Relaxed structures from a DFT study of As on N's site at the threading edge (a-type) dislocation in GaN (P63mc)

They can include metastable forms and reference structures, such as a clean host or a free molecule. Learned potentials proposed many of the starting structures, and made any amorphous part.

The defect in the dipole's cell (AsGa340N339), relaxed in r2SCAN:
680
Lattice="27.1075 0 -0.0001 1.6682 27.6389 -0.0003 0 0 10.3674" pbc="T T T"
Ga 26.213 0.358 0.001
Ga 2.514 0.546 0.002
Ga 5.907 0.705 0.001
Ga 9.261 0.709 0
Ga 0.716 3.093 -0.001
Ga 4.133 3.293 0
Ga 7.591 3.474 0
Ga 21.16 8.379 -0.001
Ga 24.294 8.403 -0.001
Ga 27.403 8.517 0
Ga 3.331 8.726 -0.001
Ga 19.642 11.185 0
Ga 22.711 11.155 0
Ga 25.769 11.244 0
Ga 24.224 13.967 0.001
Ga 18.175 14.071 0
Ga 27.22 14.171 -0.001
Ga 19.73 16.774 0.003
Ga 25.669 16.88 0
Ga 1.53 17.156 -0.001
Ga 13.771 17.243 -0.001
Ga 4.566 17.334 0
Ga 7.644 17.407 -0.001
Ga 10.725 17.374 0
Ga 18.438 19.774 0.002
Ga 26.989 19.865 -0.001
Ga 2.95 20.047 0.002
Ga 15.412 19.972 0.002
Ga 6.068 20.15 0.001
Ga 12.326 20.108 0.001
Ga 9.203 20.17 0.001
Ga 28.241 22.698 -0.001
Ga 4.379 22.842 0
Ga 7.612 22.911 -0.001
Ga 22.805 25.021 0.003
Ga 19.257 25.26 0
Ga 26.287 25.257 0.004
Ga 2.581 25.451 0.002
Ga 5.932 25.593 0
Ga 9.241 25.642 0
Ga 21.286 19.426 0.224
N 18.033 8.444 1.947
N 21.16 8.378 1.948
N 24.295 8.403 1.948
N 27.407 8.524 1.946
N 14.944 8.595 1.945
N 3.337 8.744 1.939
N 11.931 8.816 1.934
N 6.163 9.153 1.892
N 9.117 9.202 1.885
N 19.644 11.189 1.94
N 22.709 11.156 1.94
N 16.614 11.342 1.941
N 25.763 11.25 1.94
N 1.658 11.464 1.939
N 13.625 11.557 1.938
N 4.589 11.78 1.924
N 10.692 11.836 1.921
N 7.635 11.929 1.917
N 21.186 13.912 1.929
N 24.22 13.963 1.933
N 18.181 14.079 1.937
N 27.205 14.187 1.937
N 15.206 14.314 1.94
N 3.061 14.466 1.935
N 12.23 14.535 1.934
N 6.1 14.631 1.932
N 9.182 14.652 1.932
N 22.706 16.612 1.911
N 19.724 16.758 1.926
N 25.662 16.88 1.93
N 16.781 17.063 1.938
N 1.518 17.176 1.938
N 4.558 17.348 1.939
N 13.783 17.265 1.939
N 7.643 17.417 1.939
N 10.732 17.388 1.939
N 23.995 19.5 1.92
N 18.529 19.771 1.941
N 26.967 19.869 1.939
N 15.446 19.981 1.945
N 2.944 20.053 1.944
N 12.338 20.114 1.946
N 6.067 20.152 1.946
N 9.207 20.173 1.946
N 25.028 22.481 1.94
N 17.237 22.64 1.941
N 20.296 22.64 1.864
N 14.043 22.799 1.95
N 19.436 0.156 1.968
N 22.792 0.151 1.967
N 16.025 0.337 1.962
N 26.21 0.322 1.964
N 2.513 0.512 1.964
N 12.64 0.521 1.963
N 5.906 0.683 1.969
N 9.26 0.689 1.969
N 17.81 2.929 1.962
N 21.126 2.872 1.961
N 24.444 2.912 1.962
N 0.716 3.06 1.963
N 14.443 3.09 1.961
N 4.133 3.258 1.968
N 11.042 3.288 1.966
N 7.591 3.464 1.981
N 19.515 5.627 1.956
N 22.766 5.614 1.956
N 16.249 5.72 1.958
N 26.039 5.682 1.958
N 2.26 5.841 1.963
N 12.933 5.894 1.961
N 5.678 6.113 1.974
N 9.522 6.17 1.971
N 28.256 22.688 1.951
N 4.383 22.831 1.952
N 7.612 22.902 1.953
N 10.832 22.891 1.952
N 22.77 24.985 1.978
N 19.251 25.245 1.962
N 26.288 25.224 1.967
N 2.584 25.422 1.961
N 15.877 25.405 1.958
N 5.932 25.572 1.961
N 9.241 25.625 1.961
N 12.544 25.564 1.96
As 21.383 21.082 2.109
Ga 22.525 18.414 2.532
Ga 19.46 2.016 2.59
Ga 22.789 2.01 2.59
Ga 16.088 2.174 2.591
Ga 26.166 2.158 2.593
Ga 2.463 2.347 2.596
Ga 12.701 2.362 2.593
Ga 5.891 2.537 2.599
Ga 9.288 2.548 2.597
Ga 21.137 4.718 2.591
Ga 17.861 4.775 2.59
Ga 24.416 4.757 2.591
Ga 0.632 4.893 2.593
Ga 14.548 4.925 2.59
Ga 4.022 5.089 2.599
Ga 11.164 5.126 2.595
Ga 7.579 5.326 2.634
Ga 19.577 7.469 2.592
Ga 22.735 7.455 2.593
Ga 25.891 7.52 2.594
Ga 16.436 7.56 2.592
Ga 1.905 7.662 2.595
Ga 13.342 7.715 2.593
Ga 4.934 7.875 2.596
Ga 10.343 7.925 2.592
Ga 21.169 10.213 2.593
Ga 24.263 10.237 2.593
Ga 18.086 10.281 2.593
Ga 15.049 10.437 2.592
Ga 27.328 10.361 2.593
Ga 3.229 10.582 2.59
Ga 12.059 10.653 2.587
Ga 6.147 10.946 2.589
Ga 9.144 10.984 2.586
Ga 19.644 13.012 2.591
Ga 22.716 12.977 2.59
Ga 25.77 13.077 2.591
Ga 16.629 13.178 2.591
Ga 1.66 13.302 2.589
Ga 13.649 13.399 2.588
Ga 4.622 13.592 2.591
Ga 10.677 13.643 2.59
Ga 7.645 13.726 2.59
Ga 21.182 15.712 2.585
Ga 24.244 15.774 2.593
Ga 18.179 15.907 2.593
Ga 27.223 16.019 2.589
Ga 15.22 16.156 2.589
Ga 3.084 16.293 2.591
Ga 6.116 16.447 2.591
Ga 12.224 16.359 2.59
Ga 9.18 16.468 2.591
Ga 19.976 18.593 2.557
Ga 25.579 18.693 2.587
Ga 16.913 18.893 2.586
Ga 1.456 19.008 2.589
Ga 13.85 19.095 2.588
Ga 4.53 19.175 2.59
Ga 7.64 19.243 2.59
Ga 10.755 19.214 2.59
Ga 18.733 21.609 2.597
Ga 26.719 21.689 2.591
Ga 15.591 21.813 2.585
Ga 2.805 21.878 2.589
Ga 12.411 21.946 2.588
Ga 6.015 21.981 2.589
Ga 9.218 22.004 2.589
Ga 20.932 24.32 2.587
Ga 24.637 24.268 2.599
Ga 17.505 24.468 2.58
Ga 28.05 24.504 2.59
Ga 14.167 24.632 2.586
Ga 4.294 24.66 2.589
Ga 7.597 24.737 2.59
Ga 10.875 24.727 2.589
Ga 22.784 26.887 2.588
Ga 19.348 27.071 2.588
Ga 26.213 27.056 2.593
Ga 15.956 27.241 2.589
Ga 2.519 27.25 2.593
Ga 5.909 27.412 2.593
Ga 12.584 27.407 2.59
Ga 9.251 27.47 2.592
Ga 7.654 8.443 2.718
Ga 23.702 21.284 2.652
N 21.137 4.731 4.549
N 17.864 4.788 4.549
N 24.415 4.775 4.549
N 14.557 4.941 4.549
N 19.579 7.469 4.54
N 22.734 7.456 4.54
N 25.885 7.521 4.538
N 16.447 7.555 4.537
N 1.89 7.655 4.534
N 13.366 7.701 4.531
N 4.905 7.852 4.524
N 10.383 7.895 4.519
N 7.662 8.149 4.512
N 21.168 10.206 4.535
N 24.265 10.23 4.535
N 18.083 10.271 4.535
N 27.335 10.346 4.533
N 15.046 10.418 4.533
N 3.242 10.562 4.529
N 12.054 10.632 4.526
N 6.166 10.9 4.507
N 9.133 10.943 4.502
N 19.64 13.006 4.53
N 22.716 12.972 4.529
N 25.782 13.064 4.529
N 16.618 13.161 4.531
N 1.68 13.279 4.53
N 13.635 13.376 4.53
N 4.642 13.566 4.522
N 10.665 13.619 4.521
N 7.649 13.703 4.517
N 21.181 15.727 4.521
N 24.252 15.766 4.524
N 18.168 15.894 4.53
N 27.242 15.996 4.527
N 15.207 16.134 4.532
N 3.102 16.27 4.529
N 12.213 16.34 4.53
N 6.125 16.431 4.528
N 9.177 16.453 4.528
N 22.701 18.429 4.46
N 19.774 18.593 4.487
N 25.638 18.687 4.516
N 16.861 18.891 4.528
N 1.484 18.992 4.532
N 13.83 19.083 4.534
N 4.542 19.165 4.535
N 7.643 19.236 4.536
N 10.749 19.206 4.536
N 23.618 21.307 4.545
N 18.826 21.612 4.54
N 26.709 21.698 4.548
N 15.621 21.814 4.544
N 2.805 21.884 4.546
N 12.421 21.948 4.544
N 6.016 21.987 4.545
N 9.221 22.008 4.544
N 20.963 24.246 4.544
N 17.52 24.48 4.549
N 19.458 2.033 4.555
N 22.79 2.032 4.555
N 16.094 2.192 4.553
N 26.166 2.191 4.554
N 2.464 2.381 4.558
N 12.704 2.388 4.557
N 5.894 2.561 4.567
N 9.288 2.567 4.567
N 0.627 4.917 4.551
N 4.02 5.117 4.56
N 11.171 5.149 4.558
N 7.587 5.334 4.592
N 24.619 24.318 4.563
N 28.044 24.534 4.555
N 14.174 24.647 4.551
N 4.293 24.683 4.552
N 10.879 24.741 4.551
N 7.599 24.754 4.551
N 22.779 26.901 4.563
N 19.363 27.075 4.555
N 26.213 27.094 4.558
N 2.52 27.286 4.556
N 15.961 27.265 4.554
N 5.911 27.439 4.558
N 12.585 27.429 4.557
N 9.253 27.49 4.558
Ga 24.067 19.58 5.145
Ga 19.439 0.183 5.182
Ga 22.8 0.182 5.183
Ga 16.029 0.36 5.185
Ga 26.213 0.358 5.185
Ga 2.514 0.546 5.185
Ga 12.639 0.55 5.183
Ga 5.907 0.705 5.185
Ga 9.261 0.709 5.184
Ga 21.127 2.893 5.181
Ga 24.448 2.939 5.182
Ga 17.81 2.952 5.181
Ga 0.716 3.093 5.183
Ga 14.446 3.115 5.181
Ga 4.133 3.293 5.183
Ga 11.042 3.321 5.181
Ga 7.591 3.474 5.184
Ga 19.517 5.638 5.18
Ga 22.766 5.626 5.18
Ga 16.255 5.731 5.177
Ga 26.036 5.697 5.179
Ga 2.253 5.857 5.176
Ga 12.941 5.904 5.171
Ga 5.679 6.139 5.172
Ga 9.515 6.203 5.167
Ga 18.036 8.44 5.182
Ga 21.16 8.378 5.183
Ga 24.294 8.403 5.183
Ga 27.403 8.517 5.184
Ga 14.951 8.581 5.181
Ga 3.331 8.726 5.183
Ga 11.943 8.793 5.179
Ga 6.2 9.097 5.163
Ga 9.093 9.147 5.158
Ga 19.642 11.185 5.185
Ga 22.711 11.154 5.185
Ga 25.77 11.242 5.185
Ga 16.608 11.327 5.183
Ga 1.669 11.446 5.181
Ga 13.618 11.534 5.179
Ga 4.612 11.752 5.177
Ga 10.676 11.807 5.175
Ga 7.638 11.905 5.174
Ga 21.186 13.924 5.186
Ga 24.227 13.96 5.186
Ga 18.174 14.067 5.185
Ga 27.221 14.17 5.182
Ga 15.194 14.29 5.181
Ga 3.081 14.443 5.181
Ga 12.215 14.512 5.181
Ga 6.11 14.614 5.18
Ga 9.177 14.636 5.18
Ga 22.711 16.658 5.184
Ga 19.723 16.775 5.188
Ga 25.675 16.88 5.181
Ga 16.769 17.045 5.183
Ga 1.533 17.156 5.182
Ga 13.771 17.244 5.183
Ga 4.567 17.335 5.183
Ga 7.644 17.407 5.183
Ga 10.725 17.375 5.183
Ga 18.446 19.769 5.182
Ga 26.994 19.864 5.178
Ga 2.952 20.047 5.183
Ga 15.414 19.972 5.182
Ga 6.069 20.149 5.184
Ga 12.327 20.108 5.183
Ga 9.204 20.17 5.183
Ga 24.953 22.465 5.171
Ga 17.273 22.651 5.196
Ga 28.241 22.698 5.178
Ga 4.379 22.843 5.183
Ga 14.056 22.806 5.184
Ga 7.612 22.911 5.183
Ga 10.836 22.898 5.183
Ga 22.809 25.02 5.19
Ga 19.26 25.248 5.194
Ga 26.286 25.255 5.187
Ga 15.88 25.428 5.183
Ga 2.581 25.451 5.185
Ga 5.932 25.594 5.184
Ga 9.241 25.642 5.183
Ga 12.544 25.582 5.182
Ga 21.301 19.31 5.314
Ga 20.406 22.532 5.271
N 16.03 0.332 7.147
N 26.21 0.322 7.148
N 2.513 0.513 7.148
N 12.642 0.52 7.147
N 17.811 2.929 7.145
N 21.125 2.873 7.144
N 24.444 2.913 7.146
N 0.715 3.061 7.147
N 14.445 3.088 7.145
N 19.515 5.629 7.14
N 22.766 5.616 7.14
N 16.25 5.722 7.142
N 26.039 5.684 7.142
N 2.26 5.842 7.147
N 12.934 5.894 7.144
N 18.035 8.449 7.131
N 21.16 8.383 7.132
N 24.294 8.407 7.132
N 27.406 8.527 7.13
N 14.945 8.597 7.129
N 3.337 8.744 7.123
N 11.931 8.816 7.117
N 6.163 9.152 7.076
N 9.117 9.201 7.069
N 19.647 11.201 7.125
N 22.708 11.168 7.124
N 16.616 11.348 7.126
N 25.76 11.258 7.124
N 1.657 11.465 7.122
N 13.626 11.557 7.121
N 4.589 11.779 7.108
N 10.692 11.835 7.105
N 7.635 11.929 7.101
N 21.188 13.948 7.116
N 24.214 13.982 7.117
N 18.186 14.096 7.122
N 27.204 14.188 7.12
N 15.207 14.314 7.123
N 3.061 14.465 7.118
N 12.23 14.534 7.118
N 6.1 14.63 7.116
N 9.182 14.652 7.115
N 22.703 16.697 7.108
N 19.729 16.828 7.121
N 25.669 16.888 7.113
N 16.773 17.071 7.123
N 1.522 17.176 7.122
N 4.56 17.349 7.123
N 13.778 17.265 7.124
N 7.643 17.417 7.123
N 10.73 17.388 7.123
N 24.097 19.531 7.076
N 21.293 19.567 7.117
N 18.414 19.804 7.115
N 27.011 19.88 7.121
N 15.399 19.99 7.123
N 2.96 20.057 7.126
N 12.322 20.117 7.128
N 6.071 20.154 7.129
N 9.203 20.174 7.129
N 20.461 22.487 7.104
N 25.008 22.492 7.125
N 17.274 22.634 7.139
N 28.258 22.696 7.132
N 4.385 22.834 7.136
N 14.052 22.8 7.136
N 7.613 22.904 7.137
N 10.834 22.892 7.137
N 19.266 25.228 7.15
N 2.584 25.424 7.145
N 15.883 25.402 7.143
N 5.933 25.573 7.145
N 9.242 25.625 7.145
N 12.545 25.564 7.144
N 19.438 0.156 7.151
N 22.791 0.15 7.152
N 5.907 0.683 7.153
N 9.261 0.689 7.153
N 4.133 3.259 7.151
N 11.043 3.288 7.15
N 7.591 3.464 7.165
N 5.678 6.114 7.158
N 9.523 6.17 7.155
N 22.78 24.984 7.161
N 26.286 25.223 7.152
Ga 18.867 21.607 7.714
Ga 20.948 24.206 7.736
Ga 19.46 2.015 7.773
Ga 22.787 2.009 7.774
Ga 16.091 2.17 7.774
Ga 26.165 2.158 7.777
Ga 2.463 2.347 7.78
Ga 12.702 2.361 7.777
Ga 5.891 2.538 7.782
Ga 9.289 2.548 7.781
Ga 21.137 4.719 7.774
Ga 17.862 4.776 7.773
Ga 24.415 4.757 7.775
Ga 0.631 4.893 7.777
Ga 14.549 4.925 7.773
Ga 4.022 5.09 7.783
Ga 11.164 5.126 7.778
Ga 7.579 5.325 7.818
Ga 19.577 7.472 7.776
Ga 22.735 7.457 7.776
Ga 25.89 7.522 7.777
Ga 16.438 7.562 7.776
Ga 1.904 7.663 7.779
Ga 13.343 7.715 7.776
Ga 4.934 7.875 7.78
Ga 10.343 7.924 7.775
Ga 21.169 10.218 7.777
Ga 24.26 10.243 7.777
Ga 18.089 10.287 7.777
Ga 15.052 10.44 7.775
Ga 27.326 10.364 7.777
Ga 3.229 10.582 7.774
Ga 12.06 10.653 7.771
Ga 6.147 10.946 7.773
Ga 9.144 10.984 7.77
Ga 19.65 13.029 7.775
Ga 22.711 12.992 7.775
Ga 25.764 13.086 7.775
Ga 16.634 13.187 7.774
Ga 1.659 13.302 7.773
Ga 13.65 13.399 7.772
Ga 4.622 13.591 7.774
Ga 10.677 13.642 7.773
Ga 7.645 13.725 7.773
Ga 21.186 15.762 7.767
Ga 24.234 15.797 7.77
Ga 18.187 15.927 7.771
Ga 27.226 16.017 7.774
Ga 15.217 16.155 7.772
Ga 3.086 16.291 7.774
Ga 6.116 16.446 7.775
Ga 12.222 16.358 7.774
Ga 9.179 16.467 7.775
Ga 22.662 18.499 7.789
Ga 19.811 18.668 7.787
Ga 25.646 18.698 7.774
Ga 16.852 18.912 7.768
Ga 1.483 19.009 7.775
Ga 13.826 19.097 7.773
Ga 4.539 19.175 7.775
Ga 7.641 19.243 7.774
Ga 10.748 19.215 7.774
Ga 26.736 21.694 7.774
Ga 15.616 21.815 7.761
Ga 2.809 21.88 7.772
Ga 12.416 21.947 7.769
Ga 6.016 21.982 7.772
Ga 9.219 22.004 7.772
Ga 24.624 24.281 7.783
Ga 17.521 24.458 7.759
Ga 28.05 24.51 7.775
Ga 14.171 24.632 7.769
Ga 4.294 24.662 7.773
Ga 7.597 24.738 7.774
Ga 10.877 24.728 7.772
Ga 22.777 26.878 7.77
Ga 19.358 27.054 7.767
Ga 26.212 27.057 7.775
Ga 15.96 27.238 7.771
Ga 2.519 27.252 7.777
Ga 5.909 27.412 7.776
Ga 12.585 27.407 7.774
Ga 9.251 27.47 7.776
Ga 7.654 8.443 7.901
Ga 23.815 21.21 7.861
N 19.458 2.035 9.739
N 22.79 2.032 9.739
N 16.093 2.194 9.736
N 26.166 2.191 9.738
N 2.464 2.381 9.742
N 12.704 2.388 9.741
N 21.137 4.731 9.732
N 17.864 4.789 9.732
N 24.414 4.775 9.733
N 0.627 4.917 9.734
N 14.556 4.941 9.733
N 4.019 5.118 9.744
N 11.171 5.149 9.742
N 19.579 7.469 9.723
N 22.734 7.457 9.724
N 25.884 7.521 9.722
N 16.447 7.555 9.721
N 1.889 7.656 9.717
N 13.366 7.701 9.714
N 4.905 7.852 9.708
N 10.383 7.895 9.703
N 7.661 8.149 9.696
N 21.168 10.207 9.718
N 24.265 10.231 9.718
N 18.084 10.271 9.718
N 27.334 10.348 9.717
N 15.046 10.419 9.716
N 3.241 10.562 9.713
N 12.054 10.632 9.71
N 6.166 10.901 9.69
N 9.133 10.943 9.686
N 19.639 13.006 9.712
N 22.716 12.973 9.711
N 25.779 13.067 9.712
N 16.619 13.163 9.714
N 1.679 13.281 9.713
N 13.635 13.376 9.714
N 4.641 13.566 9.706
N 10.664 13.619 9.704
N 7.649 13.703 9.701
N 21.179 15.726 9.695
N 24.246 15.774 9.699
N 18.171 15.898 9.706
N 27.238 15.999 9.711
N 15.207 16.133 9.715
N 3.101 16.27 9.713
N 12.212 16.34 9.714
N 6.124 16.431 9.712
N 9.177 16.453 9.712
N 22.663 18.457 9.718
N 19.792 18.611 9.734
N 25.625 18.694 9.706
N 16.857 18.891 9.716
N 1.48 18.993 9.719
N 13.828 19.083 9.721
N 4.54 19.165 9.72
N 7.642 19.236 9.72
N 10.748 19.206 9.721
N 23.621 21.312 9.685
N 18.81 21.601 9.691
N 26.708 21.699 9.729
N 15.616 21.811 9.724
N 2.804 21.884 9.729
N 12.419 21.948 9.727
N 6.015 21.987 9.728
N 9.22 22.008 9.728
N 20.963 24.252 9.716
N 17.522 24.48 9.736
N 28.044 24.534 9.739
N 14.175 24.647 9.734
N 4.293 24.683 9.736
N 10.879 24.741 9.735
N 7.598 24.753 9.735
N 22.777 26.9 9.747
N 19.363 27.081 9.736
N 26.213 27.095 9.74
N 2.52 27.286 9.739
N 15.961 27.265 9.737
N 5.911 27.439 9.741
N 12.585 27.429 9.74
N 9.253 27.49 9.741
N 5.894 2.561 9.751
N 9.288 2.567 9.751
N 7.587 5.334 9.776
N 24.615 24.322 9.751
Ga 6.199 9.097 10.347
Ga 9.093 9.147 10.341
Ga 20.35 22.549 10.321
Ga 19.439 0.185 10.365
Ga 22.799 0.182 10.364
Ga 16.028 0.362 10.366
Ga 12.639 0.551 10.366
Ga 21.127 2.894 10.364
Ga 24.448 2.939 10.365
Ga 17.81 2.953 10.364
Ga 14.446 3.116 10.364
Ga 11.042 3.321 10.364
Ga 19.517 5.639 10.363
Ga 22.766 5.627 10.364
Ga 16.255 5.732 10.36
Ga 26.036 5.698 10.363
Ga 2.253 5.857 10.359
Ga 12.941 5.905 10.355
Ga 5.679 6.139 10.355
Ga 9.515 6.203 10.35
Ga 18.036 8.44 10.365
Ga 14.951 8.582 10.365
Ga 11.943 8.793 10.362
Ga 16.608 11.328 10.366
Ga 1.669 11.447 10.365
Ga 13.618 11.534 10.363
Ga 4.612 11.752 10.361
Ga 10.676 11.807 10.359
Ga 7.638 11.905 10.358
Ga 21.186 13.924 10.365
Ga 15.194 14.289 10.365
Ga 3.081 14.443 10.365
Ga 12.215 14.512 10.365
Ga 6.109 14.614 10.364
Ga 9.177 14.636 10.364
Ga 22.701 16.658 10.366
Ga 16.771 17.042 10.365
Ga 24.054 19.585 10.364
Ga 24.953 22.473 10.354
Ga 17.263 22.647 10.352
Ga 14.053 22.805 10.363
Ga 10.835 22.898 10.366
Ga 15.879 25.43 10.364
Ga 12.544 25.582 10.365
